Ni-Cu compound Ni3Cu in Pmm2, no. 25 by DFT-r2SCAN => Ni 3d orbital occupancy per atom 8.8, occupied Ni 3d band center relative to the Fermi level -2.10 eV, Cu 3d orbital occupancy per atom 9.8, occupied Cu 3d band center relative to the Fermi level -3.04 eV
La-Ce-Pb-Sn compound LaCe2PbSn6 in Cmmm, no. 65 by DFT-r2SCAN => Ce 4f orbital occupancy per atom 1.2, occupied Ce 4f band center relative to the Fermi level -0.47 eV, Pb 6s orbital occupancy per atom 1.6, occupied Pb 6s band center relative to the Fermi level -8.50 eV, Pb 6p orbital occupancy per atom 2.2, occupied Pb 6p band center relative to the Fermi level -2.67 eV
mullite-type Al5O6(BO3) by DFT-r2SCAN => Al 3p orbital occupancy per atom 0.7, aluminum 3p band centre (filled states only, valence band top at zero) -3.45 eV, B 2p orbital occupancy per atom 1.1, boron 2p band centre (filled states only, valence band top at zero) -4.63 eV, O 2p orbital occupancy per atom 5.2, oxygen 2p band centre (filled states only, valence band top at zero) -2.55 eV
Nb-Au compound NbAu in P4/mmm, no. 123 by DFT-r2SCAN => Nb 4d orbital occupancy per atom 4.3, occupied Nb 4d band center relative to the Fermi level -2.27 eV, Au 5d orbital occupancy per atom 9.5, occupied Au 5d band center relative to the Fermi level -5.40 eV
Li2BiSbSe4 in P2/m, no. 10 by DFT-r2SCAN => Bi 6s orbital occupancy per atom 2.0, bismuth 6s band centre (filled states only, valence band top at zero) -10.40 eV, Bi 6p orbital occupancy per atom 2.3, Sb 5s orbital occupancy per atom 2.0, antimony 5s band centre (filled states only, valence band top at zero) -8.18 eV, Sb 5p orbital occupancy per atom 2.4
AgGa5Sn in P4/mmm by DFT-r2SCAN => Ag 4d orbital occupancy per atom 9.7, occupied Ag 4d band center relative to the Fermi level -5.49 eV, Ga 4s orbital occupancy per atom 1.2, occupied Ga 4s band center relative to the Fermi level -5.63 eV, Ga 4p orbital occupancy per atom 1.9, occupied Ga 4p band center relative to the Fermi level -4.16 eV
neodymium platinum germanide (NdPt2Ge2) in I4/mmm, no. 139 by DFT-r2SCAN => Ge 4p orbital occupancy per atom 2.9, occupied Ge 4p band center relative to the Fermi level -4.07 eV
CoPtNpO6 in P-31c by r2SCAN+U => Np 5f orbital occupancy per atom 3.6, neptunium 5f band centre (filled states only, valence band top at zero) -2.10 eV, O 2p orbital occupancy per atom 4.7, oxygen 2p band centre (filled states only, valence band top at zero) -3.54 eV
scandium rhodium germanide (Sc2Rh3Ge5) in Cmc21, no. 36 by DFT-r2SCAN => Sc 3d orbital occupancy per atom 1.9, occupied Sc 3d band center relative to the Fermi level -2.19 eV, Rh 4d orbital occupancy per atom 8.4, occupied Rh 4d band center relative to the Fermi level -3.02 eV, Ge 4s orbital occupancy per atom 1.4, occupied Ge 4s band center relative to the Fermi level -9.02 eV
serpentine Co3Si2O5(OH)4 in P31m, no. 157 by r2SCAN+U+rVV10 => Co 3d orbital occupancy per atom 7.2, cobalt 3d band centre (filled states only, valence band top at zero) -2.31 eV, H 1s orbital occupancy per atom 0.3, hydrogen 1s band centre (filled states only, valence band top at zero) -7.10 eV, Si 3p orbital occupancy per atom 0.9, silicon 3p band centre (filled states only, valence band top at zero) -6.80 eV
Ru-Cu-Zn compound RuCuZn3 in Cmcm, no. 63 by DFT-r2SCAN => Ru 4d orbital occupancy per atom 8.1, occupied Ru 4d band center relative to the Fermi level -2.08 eV, Cu 3d orbital occupancy per atom 9.8, occupied Cu 3d band center relative to the Fermi level -3.42 eV, Zn 3d orbital occupancy per atom 10, occupied Zn 3d band center relative to the Fermi level -7.63 eV
lanthanum magnesium palladium phosphide (La2MgPd3P4) in P-4m2, no. 115 by DFT-r2SCAN => La 5d orbital occupancy per atom 2.1, occupied La 5d band center relative to the Fermi level -3.42 eV, La 4f orbital occupancy per atom 0.2, occupied La 4f band center relative to the Fermi level -2.08 eV, Pd 4d orbital occupancy per atom 9.2, occupied Pd 4d band center relative to the Fermi level -4.02 eV
LiTlReCl6 in P-31c by r2SCAN+rVV10 => Tl 6s orbital occupancy per atom 2.0, thallium 6s band centre (filled states only, valence band top at zero) -3.52 eV, Tl 6p orbital occupancy per atom 0.7, Re 5d orbital occupancy per atom 4.9, rhenium 5d band centre (filled states only, valence band top at zero) -3.08 eV, Cl 3p orbital occupancy per atom 5.4
Ag-Ga-Al compound Ag2GaAl2 in R-3m, no. 166 by DFT-r2SCAN => Ag 4d orbital occupancy per atom 9.8, occupied Ag 4d band center relative to the Fermi level -5.38 eV, Ga 4s orbital occupancy per atom 1.1, occupied Ga 4s band center relative to the Fermi level -5.86 eV, Ga 4p orbital occupancy per atom 2.0, occupied Ga 4p band center relative to the Fermi level -4.57 eV
Y2RuGe in P21/m by DFT-r2SCAN => Ge 4p orbital occupancy per atom 3.0, occupied Ge 4p band center relative to the Fermi level -2.71 eV
strontium indium phosphide (Sr3InP3) in Pnma, no. 62 by r2SCAN+rVV10 => In 5s orbital occupancy per atom 1.1, indium 5s band centre (filled states only, valence band top at zero) -6.31 eV, In 5p orbital occupancy per atom 1.9, P 3p orbital occupancy per atom 4.6, phosphorus 3p band centre (filled states only, valence band top at zero) -1.54 eV
Ni4B2S6O25 in P-3 by r2SCAN+U => Ni 3d orbital occupancy per atom 8.2, nickel 3d band centre (filled states only, valence band top at zero) -2.45 eV, B 2p orbital occupancy per atom 1.2, boron 2p band centre (filled states only, valence band top at zero) -7.34 eV, S 3p orbital occupancy per atom 1.2, sulfur 3p band centre (filled states only, valence band top at zero) -6.67 eV
Sc3Cu4Si4 in Immm by DFT-r2SCAN => Sc 3d orbital occupancy per atom 1.9, occupied Sc 3d band center relative to the Fermi level -2.06 eV, Cu 3d orbital occupancy per atom 9.7, occupied Cu 3d band center relative to the Fermi level -3.86 eV, Si 3p orbital occupancy per atom 3.4, occupied Si 3p band center relative to the Fermi level -3.30 eV
Zr-Ru-Sn compound Zr6RuSn2 in P-62m, no. 189 by DFT-r2SCAN => Sn 5p orbital occupancy per atom 3.0, occupied Sn 5p band center relative to the Fermi level -2.71 eV
AgTeO4 in Cccm by DFT-r2SCAN => O 2p orbital occupancy per atom 4.9, oxygen 2p band centre (filled states only, valence band top at zero) -3.69 eV
iron tin boride (Fe8Sn2B3) in Pmmn, no. 59 by DFT-r2SCAN => Fe 3d orbital occupancy per atom 6.8, occupied Fe 3d band center relative to the Fermi level -2.87 eV, Sn 5s orbital occupancy per atom 1.4, occupied Sn 5s band center relative to the Fermi level -8.57 eV, Sn 5p orbital occupancy per atom 3.1, occupied Sn 5p band center relative to the Fermi level -4.17 eV
MnP-type ruthenium monophosphide by DFT-r2SCAN => Ru 4d orbital occupancy per atom 7.4, occupied Ru 4d band center relative to the Fermi level -3.14 eV, P 3p orbital occupancy per atom 3.3, occupied P 3p band center relative to the Fermi level -5.17 eV
PuP4O12 in C2/m by r2SCAN+U => Pu 6d orbital occupancy per atom 1.4, plutonium 6d band centre (filled states only, valence band top at zero) -4.26 eV, Pu 5f orbital occupancy per atom 4.6, plutonium 5f band centre (filled states only, valence band top at zero) -1.47 eV, P 3p orbital occupancy per atom 1.1, phosphorus 3p band centre (filled states only, valence band top at zero) -5.94 eV
Y4Co3Ge8 in Pmm2 by DFT-r2SCAN => Y 4d orbital occupancy per atom 2.2, occupied Y 4d band center relative to the Fermi level -2.73 eV, Co 3d orbital occupancy per atom 8.0, occupied Co 3d band center relative to the Fermi level -1.69 eV, Ge 4s orbital occupancy per atom 1.4, occupied Ge 4s band center relative to the Fermi level -8.96 eV
shirokshinite (K0.5Na0.5MgSi2O5F) by DFT-r2SCAN => K 3p orbital occupancy per atom 6.0, potassium 3p band centre (filled states only, valence band top at zero) -11.19 eV, Si 3p orbital occupancy per atom 0.9, silicon 3p band centre (filled states only, valence band top at zero) -4.28 eV, O 2p orbital occupancy per atom 5.2, oxygen 2p band centre (filled states only, valence band top at zero) -2.37 eV
scandium gallium aluminum oxide (ScGa2AlO6) in C2/c, no. 15 by DFT-r2SCAN => Sc 3d orbital occupancy per atom 1.2, scandium 3d band centre (filled states only, valence band top at zero) -2.92 eV, Ga 4s orbital occupancy per atom 0.5, gallium 4s band centre (filled states only, valence band top at zero) -5.81 eV, Ga 4p orbital occupancy per atom 0.8, gallium 4p band centre (filled states only, valence band top at zero) -3.61 eV
V-Mn-Ga compound V2Mn4Ga3 in P-3m1, no. 164 by DFT-r2SCAN => V 3d orbital occupancy per atom 3.9, occupied V 3d band center relative to the Fermi level -1.96 eV, Mn 3d orbital occupancy per atom 5.7, occupied Mn 3d band center relative to the Fermi level -2.83 eV, Ga 4s orbital occupancy per atom 1.2, occupied Ga 4s band center relative to the Fermi level -7.50 eV
low-temperature argyrodite Li6AsS5I by DFT-r2SCAN => As 4s orbital occupancy per atom 1.4, arsenic 4s band centre (filled states only, valence band top at zero) -12.56 eV, As 4p orbital occupancy per atom 2.7, S 3p orbital occupancy per atom 5.0, sulfur 3p band centre (filled states only, valence band top at zero) -1.39 eV, I 5p orbital occupancy per atom 5.6
C18H28MnN6O2S2 in P-1, no. 2 by r2SCAN+rVV10 => N 2p orbital occupancy per atom 3.4, nitrogen 2p band centre (filled states only, valence band top at zero) -5.17 eV, H 1s orbital occupancy per atom 0.6, hydrogen 1s band centre (filled states only, valence band top at zero) -6.64 eV, Mn 3d orbital occupancy per atom 5.2, manganese 3d band centre (filled states only, valence band top at zero) -2.10 eV
Cu-Sn compound Cu3Sn in I4/mmm, no. 139 by DFT-r2SCAN => Cu 3d orbital occupancy per atom 9.8, occupied Cu 3d band center relative to the Fermi level -3.51 eV, Sn 5s orbital occupancy per atom 1.5, occupied Sn 5s band center relative to the Fermi level -8.42 eV, Sn 5p orbital occupancy per atom 3.4, occupied Sn 5p band center relative to the Fermi level -4.21 eV
nickel gallium germanide (Ni5Ga2Ge) in I4/mmm, no. 139 by DFT-r2SCAN => Ni 3d orbital occupancy per atom 8.9, occupied Ni 3d band center relative to the Fermi level -2.06 eV, Ga 4s orbital occupancy per atom 1.0, occupied Ga 4s band center relative to the Fermi level -8.03 eV, Ga 4p orbital occupancy per atom 2.5, occupied Ga 4p band center relative to the Fermi level -4.94 eV
Zr3RhPt2Zn2Al in Amm2 by DFT-r2SCAN => Zn 3d orbital occupancy per atom 9.9, occupied Zn 3d band center relative to the Fermi level -7.24 eV, Al 3p orbital occupancy per atom 2.4, occupied Al 3p band center relative to the Fermi level -3.14 eV